Calculated properties

compound; space group; theory; remark; formation enthalpy [eV per atom]
orthorhombic LaFeAl4; Pmma; r²SCAN; -; -0.38
rhombohedral NaBe4P3; R-3m; RPA@r²SCAN; -; -0.47
orthorhombic RhNiAgIr3; Amm2; r²SCAN; -; 0.38
Sc2Ti2Ir3; R-3m; SG4; doubtful: it includes the strain energy of another functional's geometry; -0.82
orthorhombic IrBr2I2; Cmmm; rev-vdW-DF2; -; -0.46
Li4SnSiS6; Cm; r²SCAN+SOC; doubtful: it includes the strain energy of another functional's geometry; -1.13
triclinic C12H12I4CuN2; P-1; optB88-vdW; doubtful: it includes the strain energy of another functional's geometry; -0.15
In2P2SnO8; P-3; r²SCAN+rVV10; -; -2.01
orthorhombic SeOCl2; Pca21; r²SCAN+D3(BJ); -; -0.59
ZrV2SiC4; P3m1; optB88-vdW; doubtful: it includes the strain energy of another functional's geometry; -0.09
rhombohedral Ta4B3P; R-3m; PET-MAD-S 1.6 (machine-learned potential); -; -0.74
YHfPt2; P4/mmm; HSE; doubtful: it includes the strain energy of another functional's geometry; -1.26